DFT (r2SCAN) predicts that Pt2Pd3Ta2 (space group C2/m) has an occupation n_5d per Ta atom of 3.8, a centre of gravity of the occupied Ta 5d states with respect to the Fermi energy of -3.50 eV, an occupation n_4d per Pd atom of 9.2, a centre of gravity of the occupied Pd 4d states with respect to the Fermi energy of -3.78 eV, an occupation n_5d per Pt atom of 8.9 and a centre of gravity of the occupied Pt 5d states with respect to the Fermi energy of -4.13 eV.
r2SCAN+rVV10 gives C2HAg2ClN2S2 (space group P21/c) an occupation n_4d per Ag atom of 9.9, a normalized first moment of the occupied Ag 4d projected density of states about the VBM of -2.68 eV, an occupation n_2p per C atom of 2.4, a normalized first moment of the occupied C 2p projected density of states about the VBM of -6.32 eV, an occupation n_2p per N atom of 3.4 and a normalized first moment of the occupied N 2p projected density of states about the VBM of -5.79 eV.